Computed values

Formula  Symmetry  Method  Interband ε2 at 0.5 eV  Interband ε2 at 0.75 eV  Interband ε2 at 1 eV  Interband ε2 at 1.25 eV  Interband ε2 at 1.5 eV  Interband ε2 at 2 eV
Ni2N (dinickel nitride)  P4/mmm  r2SCAN meta-GGA  29  27  18  21  19  15